## α-cristobalite SiO2(101) with 4.9 single silanols per nm², band of the antisymmetric N-C stretch of CH3 bonded to N (mixed with the rock of CH3 bonded to N; the 3rd highest in wavenumber of 3 such; one mode per cell) at the reacting site after the step Hf-O-H* + SiH(NMe2)3 → Hf-O-SiH(NMe2)2* + HNMe2 (earlier: HfCl4 binds at O-H and loses Cl as HCl, then H2O replaces the grafted group's Cl with OH, releasing HCl (three times)), 1.6 nm² cell
r²SCAN+rVV10 results
remark: the product may have lower forms
mean internuclear distance r of the bonds taking part in the stretch: 1.474 angstrom
Cartesian harmonic force constant k coupling the two atoms along their bond: 18.1 eV/Å²
proportion of the band due to the named motion: 49 %